Task: estimate the DFT-r2SCAN result for a neutral As vacancy (site 2 of 3) in Al2AsSb in P3m1 (48-atom cell, from the pure elements) (remark: doubtful: it includes the strain energy of another functional's geometry).
Answer: energy of formation 4.06 eV

Q: What does rev-vdW-DF2 give for the neutral point defect V_W in NbWTe4 in P-6m2 (24-atom supercell, elemental reference states)?
A: The energy of formation is 2.23 eV.

Q: What does DFT-PBE give for a neutral N interstitial in HfTi2N3 in I4/mmm (30-atom cell, from the pure elements) (remark: doubtful: it includes the strain energy of another functional's geometry)?
A: The energy of formation is 3.45 eV.

Task: estimate the DFT-PBEsol result for a neutral Cs vacancy in CsSi in Cmcm (36-atom cell, Cs-rich).
Answer: energy of formation 1.10 eV

Q: What does PET-OMat-S+D3(BJ) (machine-learned potential) give for the neutral point defect V_Si in ScInSi2O7 in C2 (33-atom supercell, elemental reference states)?
A: The energy of formation is 15.04 eV.

Q: What does DFT-r2SCAN give for the neutral point defect Hf_i in BaHfO2S in P4mm (30-atom supercell, elemental reference states) (remark: doubtful: it includes the strain energy of another functional's geometry)?
A: The energy of formation is 3.48 eV.

Q: What does SevenNet-l3i5 (machine-learned potential) give for the neutral point defect V_B (next to 2 B, 4 Co and 3 Ni) in FeCo2NiB4 in Amm2 (24-atom supercell, elemental reference states)?
A: The energy of formation is 0.86 eV.

Q: What does DFT-PBEsol give for a neutral Ru vacancy in RuTe2 in Pa-3 (24-atom cell, Te-rich)?
A: The energy of formation is 1.21 eV.

Q: What does r2SCAN+SOC give for a neutral Si vacancy (10-fold site) in TiTaSi4 in F222 (36-atom cell, from the pure elements) (remark: doubtful: it includes the strain energy of another functional's geometry)?
A: The energy of formation is 2.11 eV.

Task: estimate the PET-MAD-S 1.6 (machine-learned potential) result for a neutral Si vacancy (site 4 of 8) in GeSi2 in P3m1 (48-atom cell, Ge-rich).
Answer: energy of formation 3.17 eV

Q: What does DFT (LDA) give for the neutral point defect V_As in Li4ZnCd3As4 in P-43m (24-atom supercell, elemental reference states) (remark: doubtful: it includes the strain energy of another functional's geometry)?
A: The energy of formation is 2.62 eV.

Q: What does DFT-r2SCAN give for the neutral point defect V_Zn in RbZn4As3 in P4/mmm (32-atom supercell, elemental reference states) (remark: doubtful)?
A: The energy of formation is 1.11 eV.

Task: estimate the DFT-PBE result for the neutral point defect Cu_S (next to 1 Li and 3 Zr) in LiCuZr4S8 in I-4m2 (28-atom supercell, elemental reference states).
Answer: energy of formation 3.94 eV

Q: What does DFT-PBE give for the neutral point defect V_Li (site 3 of 5) in Li5PCl2 in P2/m (32-atom supercell, elemental reference states)?
A: The energy of formation is 1.69 eV.

Task: estimate the DFT-PBEsol result for the neutral point defect Cu_Mg (next to 12 Cu and 4 Mg) in Mg3CdCu8 in P-4m2 (24-atom supercell, elemental reference states).
Answer: energy of formation 0.86 eV

Q: What does rVV10 give for a neutral Te vacancy (site 2 of 4) in W3MoSe4Te4 in Pm (24-atom cell, from the pure elements)?
A: The energy of formation is 2.54 eV.

Task: estimate the PBE+rVV10L result for the neutral point defect V_O (next to 2 Hf) in Ba2ZrHfO6 in P4/mmm (30-atom supercell, elemental reference states) (remark: doubtful: it includes the strain energy of another functional's geometry).
Answer: energy of formation 6.77 eV

Task: estimate the DFT-PBEsol result for a neutral Mg-on-Ca antisite in CaMgSi in Pnma (24-atom cell, from the pure elements).
Answer: energy of formation 1.11 eV

Task: estimate the rVV10 result for the neutral point defect Se_S (next to 3 Mo) in TiMoS2Se2 in P3m1 (24-atom supercell, elemental reference states).
Answer: energy of formation 0.46 eV

Q: What does PET-OMat-S (machine-learned potential) give for the neutral point defect Zn_Mg in MgZn3O4 in R3m (32-atom supercell, elemental reference states)?
A: The energy of formation is 2.34 eV.

Task: estimate the MACE-MPA-0 (machine-learned potential) result for the neutral point defect Th_Pt (4-fold site) in ThPt2Si2 in P4/nmm (30-atom supercell, elemental reference states).
Answer: energy of formation 3.37 eV

Task: estimate the DFT-PBE result for the neutral point defect O_i in wurtzite InN (36-site supercell, μ_In at the In-rich limit).
Answer: energy of formation 0.84 eV

Task: estimate the DFT-r2SCAN result for the neutral point defect O_i in ScGaN2 in Cm (in-plane strain: +1% biaxial, plane: (11-20), cell size: 32 atoms, μi = μi(pure element)) (remark: doubtful: it includes the strain energy of another functional's geometry).
Answer: energy of formation -0.74 eV

Task: estimate the PET-OMat-S+D3(BJ) (machine-learned potential) result for the neutral point defect V_W (site 1 of 2) in W3MoS8 in Imm2 (24-atom supercell, elemental reference states).
Answer: energy of formation 6.43 eV